We ran CCSD(T)//ωB97X-D3(BJ) on the fragmentation of gaseous Bi(SiH$_{3}$)$_{2}$ into Bi(SiH$_{3}$) and SiH$_{3}$⁻ upon electron capture (remark: not checked against measurements) and found that its thermochemical threshold at 0 K is 0.50 eV.

When the gas-phase dissociative electron attachment e⁻ + Si(CF3)Cl3 → Si(CF3)Cl2⁻ + Cl is calculated with B2GP-PLYP-D3(BJ)//ωB97X-D3(BJ) (remark: not checked against measurements), the thermochemical threshold at 0 K is 1.68 eV.

We ran CCSD(T)//ωB97X-D3(BJ) on dissociative electron attachment to gas-phase HfF$_{2}$(OH) yielding F⁻ and HfF(OH) (remark: not checked against measurements) and found that its thermochemical threshold at 0 K is 3.19 eV.

We ran ωB97M-V//ωB97X-D3(BJ) on the gas-phase electron-impact dissociative ionization RhCl(PF$_{3}$) + e⁻ → PF$_{3}$⁺ + RhCl + 2e⁻ (remark: not checked against measurements; a ground state's spin is unsure) and found that its thermochemical threshold at 0 K is 13.04 eV.